Formula; Symmetry; System; Method; Remark; E_vac − EF [eV]
PtNi2(001); No. 63; slab thickness = 9.2 Å; r2SCAN+rVV10; -; 5.21
PdAl3(100); No. 62; slab thickness = 13.4 Å; HSE06; -; 4.05
Au3GaSn; P21/m; (100) surface, 10.9 Å film; HSE06; -; 4.55
YRu2GeSi; -; film, in (100) orientation,, thickness ≈ 8 Å, Ni substituted for the outermost Ru; r²SCAN; -; 4.17
Ru3Co(10-10); No. 194; slab thickness = 9.1 Å; mBEEF; doubtful; 4.86
Sc3As2S; -; film, in (10-10) orientation,, slab thickness ca. 10 Å, Miller indices {211} in the underlying cubic lattice, Er substitution at the outermost Sc positions; PBEsol; -; 3.63
IrRh4; -; film, in (110) orientation,, thickness ≈ 8 Å, indexed as {210} in the underlying cubic cell; mBEEF; -; 4.65
Tc2P3; -; film, in (100) orientation,, thickness: approx. 10 Å; LDA; -; 5.28
Ag6Cu; R-3m; (11-20) surface, 7.1 Å film; BEEF-vdW; -; 4.35
TaNi2P2; -; film, in (11-20) orientation,, film thickness ~15 Å, plane indexed on the ordered lattice, Pt replacing the outermost Ni atoms; LDA; -; 5.20
YMn2Si2(100); No. 139; slab thickness = 3.8 Å; optB86b-vdW; -; 4.50
Pd2AuCuSn4; -; film, in (10-10) orientation,, thickness ≈ 11 Å, Sb substituted for the outermost Sn; HSE06; -; 4.72
AuSn2(001); No. 15; slab thickness = 4.3 Å; r²SCAN; -; 4.21
HfAgZn; -; film, in (11-20) orientation,, thickness ≈ 9 Å, In substituted for the outermost Ag; HISS; doubtful; 4.47
Ir2ZnGa; P4/mmm; (110) surface, 12.7 Å film; PBEsol; -; 5.19
IrCoCuAl(110); No. 216; slab thickness = 4.1 Å; HSE06; -; 4.73
NbPd3Zn2(110); No. 123; slab thickness = 6.0 Å; PBEsol; -; 4.56
SrLa4Ag5; P4/mmm; (110) surface, 10.7 Å film; r²SCAN; doubtful: the cells may differ in a second way, such as a distortion that only some of them made, so their differences needn't come from the stated change; 2.81
YSc2Pd3(110); No. 123; slab thickness = 9.4 Å; r²SCAN; -; 3.36
Mn2Ga2Si; -; film, in (0001) orientation,, slab thickness of about 10 Å, surface indexed in the ordered cell; HSE06; doubtful; 4.60
LaPtPdIn(11-20); No. 187; slab thickness = 11.5 Å; optB88-vdW; -; 3.77
HfPt8; I4/mmm; (100) surface, 16.8 Å film; vdW-DF2; -; 5.62
AlNbC2(11-20); No. 166; slab thickness = 7.8 Å; WC; -; 4.46
V5Co8(10-11); No. 166; slab thickness = 11.8 Å; BEEF-vdW; doubtful; 4.65
NaNiO2(100); No. 59; slab thickness = 7.0 Å; r2SCAN+rVV10; -; 4.17
LaSc5Zn4; P4/mmm; (101) surface, 13.1 Å film; r2SCAN+SOC; -; 3.57
Ruddlesden-Popper Sr3Fe2O6(101); -; slab thickness = 11.2 Å; r2SCAN+rVV10; not the ground state; 3.20
CaLa4N4; I4/m; (101) surface, 8.9 Å film; r2SCAN+SOC; -; 2.53
Sc2Au3Ag; -; film, in (110) orientation,, thickness ≈ 12 Å, Cu substituted for the outermost Ag; PBEsol; -; 4.22
YHfCu4; P4/mmm; (101) surface, 9.3 Å film; r²SCAN; -; 4.28
Ni3Sn2Sb2(010); No. 8; slab thickness = 6.0 Å; GAM; -; 4.27
LaRuCoB2(100); No. 119; slab thickness = 7.5 Å; r2SCAN+rVV10; -; 4.11